ordered HfS0.5Te1.5 (C2/m) was studied in rev-vdW-DF2 (remark: doubtful: it includes the strain energy of another functional's geometry), where its ΔHf equals -1.02 eV per atom.

A neutral O_{i} center in Hf3Pd4 (R-3) (28-atom cell) was studied in SG4, where its DOS within ~0.4 eV of EF equals 0.616 states/eV per atom.

Within optB88-vdW, TiMoAl2 (Imm2) (remark: doubtful: the average over energy may be far from the value at the Fermi level itself, and can even change the other way) is found to have a DOS within ~0.2 eV of EF of 0.730 states/eV per atom.

Within DFT (PBEsol), YNbN2O (Pmc21) is found to have a ΔHf of -1.95 eV per atom.

a Mg2ZnSSe2(100) slab (Cmc2_1) (18.5 Å film) was studied in rev-vdW-DF2 (remark: doubtful: it includes the strain energy of another functional's geometry), where its surface energy equals 0.56 J/m².

A neutral In_{i} center in MgZr5In6 (P-1) (24-atom cell, from the pure elements) was studied in SCAN+rVV10 (remark: doubtful: it includes the strain energy of another functional's geometry), where its ΔEf equals 1.80 eV.

Within MACE-MPA-0 (machine-learned potential), a neutral Al_{Nb} center in MgNbRuAl (F-43m) (32-atom cell, from the pure elements) is found to have a ΔEf of -0.07 eV.

Pd substituting for Au in ZrAuCu (P-6m2) (16.7% Pd) was studied in hybrid DFT (HSE06), where its DOS within ~0.4 eV of EF equals 0.579 states/eV per atom.

Within hybrid DFT (HSE06), a Sc4FeTe(010) slab (C2/c) (12.1 Å film) is found to have an E_vac − EF of 3.11 eV.

Within PBEsol+D3(BJ), a neutral Ag_{Mg} center in MgAg2SiS4 (I-42m) (32-atom cell) is found to have a computed largest eigenvalue gap in the neighborhood of the Fermi level of 1.261 eV and a computed energy gap between occupied and unoccupied states of 0.000 eV.

Within hybrid DFT (HSE06), HfTa2Al2 (P4/mbm) is found to have a computed electronic band gap of 0.00 eV.

Within DFT (PBEsol), a neutral Ti-on-Rh antisite in TiRh2Si (I4/mmm) (32-atom cell, from the pure elements) is found to have a ΔEf of 0.88 eV.

a CaMgAgGa(110) slab (F-43m) (7.3 Å film) was studied in DFT-LDA (remark: doubtful: it includes the strain energy of another functional's geometry), where its surface energy equals 0.90 J/m².

K2PdNiH6 (P-3m1) was studied in DFT (r2SCAN), where its mean atomic volume equals 13.6 Å^3/atom.

Within DFT (r2SCAN), a neutral Cu_{i} center in InGa5N5As (Cm) (36-atom cell, from the pure elements) is found to have a ΔEf of 2.62 eV.

A neutral V_{F} center in cesium strontium fluoride (R-3c) (30-atom cell) was studied in DFT (PBEsol), where its computed largest eigenvalue gap in the neighborhood of the Fermi level equals 4.862 eV and its computed energy gap between occupied and unoccupied states equals 0.110 eV.

Within r²SCAN+rVV10, a neutral V_{Ga} center in Zn3GaAlN4 (Cc) (36-atom cell) is found to have a net spin magnetization integrated over the cell of 3 μ_B and a largest local magnetic moment (spin contribution) of 0.618 μ_B.

Within DFT (r2SCAN), InSn (Pmmn) is found to have a DOS within ~0.4 eV of EF of 0.459 states/eV per atom.

A neutral H interstitial in Cu3Al (P63/mmc) (24-atom cell) was studied in hybrid DFT (HSE06), where its DOS within ~0.4 eV of EF equals 0.225 states/eV per atom.

A Cl_{O} center (next to 1 H and 1 Se) in potassium hydrogen selenite (P-1) (1 in 12) was studied in DFT (r2SCAN), where its net spin magnetization integrated over the cell equals 1 μ_B and its largest local magnetic moment (spin contribution) equals 0.247 μ_B.

A neutral V_{C} center (site 2 of 3) in Ti5TaC5 (P-1) (33-atom cell) was studied in DFT (PBEsol) (remark: doubtful: it relaxed to a cell whose proportions differ from the given one's by over 8%), where its DOS within ~0.4 eV of EF equals 0.404 states/eV per atom.

Within SCAN+rVV10, YBiNb2O8 (I-4) is found to have a computed electronic band gap of 3.43 eV.

Within r²SCAN+D3(BJ), a Mg_{Ti} center in ilmenite-type zinc metatitanate (1 in 8) is found to have a computed largest eigenvalue gap in the neighborhood of the Fermi level of 3.297 eV and a computed energy gap between occupied and unoccupied states of 0.000 eV. Measurements on undoped ZnTiO3 (R-3) find a band gap of 3.1 eV.

TaMo2C (P6_3/mmc) was studied in DFT (r2SCAN), where its mean atomic volume equals 14.1 Å^3/atom.

Within r²SCAN+rVV10, a neutral Cl_{I} center in Cs2TeCl4I2 (I4/m) (36-atom cell, from the pure elements) is found to have a ΔEf of -0.53 eV.

NiAgCu2 (R3m) was studied in r²SCAN+rVV10 (remark: doubtful), where its largest local magnetic moment (spin contribution) equals 0.403 μ_B.

Within DFT (r2SCAN), Ba4Sn3O10 (I4/mmm) is found to have a length of lattice vector a of 4.143 Å and a length of lattice vector c of 29.82 Å.

Cs2LiAgCl4 (P4mm) was studied in hybrid DFT (HSE06), where its E_onset (α = 10 μm⁻¹) equals 5.863 eV, its power reflection coefficient at 589 nm equals 6.278 %, its RI at 589 nm equals 1.669, its imaginary part of the refractive index at 589 nm equals 0.000, its RI at 193 nm equals 1.902 and its imaginary part of the refractive index at 193 nm equals 0.140.

CoPt2Rh12 (I4/m) was studied in PET-OMat-S (machine-learned potential), where its θD from elastic constants equals 432.0 K.

Ba2SrIn2As4 (C2/m) was studied in PET-OMAD-S (machine-learned potential), where its min. optical phonon freq. at Γ (imag. as negative) equals 50.37 cm^-1.

Ce3UB3C5 (Pmm2) was studied in hybrid DFT (HSE06) (remark: doubtful: it includes the strain energy of another functional's geometry), where its enthalpy of mixing ΔH_mix from the Pmm2 end members U4B3C5 and Ce4B3C5 equals 11.76 meV atom⁻¹.

A 2D form of TiSnS3Se (Pm) (1 layer) was studied in r²SCAN+D3(BJ), where its ΔHf equals -0.92 eV per atom.